Computed values

crystal; symmetry; case; theory; result
GaN; P63mc; Cu substituting for Ga at an a-type threading edge dislocation (TED), Burgers vector 1/3⟨11-20⟩, line along [0001], glide plane (1-100), core structure: 5/7 ring, one defect per 10.4 Å of line; r²SCAN; "nearest-neighbor distance of Cu at the dislocation core, charge state 0 1.91 Å; Löwdin charge on Cu at the dislocation core in charge state 0 0.97 e; lowest-energy site to core center distance (q = 0) 1.4 Å; ΔV/V (Voronoi) of its most favorable site in the clean core (q = 0) 13.2 %"
CdTe; F-43m; Cu interstitial at the Te-core 30° Shockley partial dislocation, b = (1/6)⟨112⟩, line along ⟨110⟩, gliding on (111), most stable core structure found, 18.5 Å of dislocation line per defect; r²SCAN; "nearest-neighbor distance of Cu at the dislocation core, charge state +1 2.44 Å; Löwdin charge on Cu at the dislocation core in charge state +1 0.40 e; lowest-energy site to core center distance (q = +1) 1.7 Å; ΔV/V (Voronoi) of its most favorable site in the clean core (q = +1) -0.2 %"
GaP; F-43m; Cu interstitial at the Ga-core 30° Shockley partial dislocation, Burgers vector 1/6⟨112⟩, line along ⟨110⟩, glide plane (111), core structure: glide set, with its core atoms paired along the line, one defect per 15.4 Å of line; r²SCAN; "nearest-neighbor distance of Cu at the dislocation core, charge state +1 2.36 Å; Löwdin charge on Cu at the dislocation core in charge state +1 0.74 e; lowest-energy site to core center distance (q = +1) 0.3 Å; ΔV/V (Voronoi) of its most favorable site in the clean core (q = +1) 3.5 %"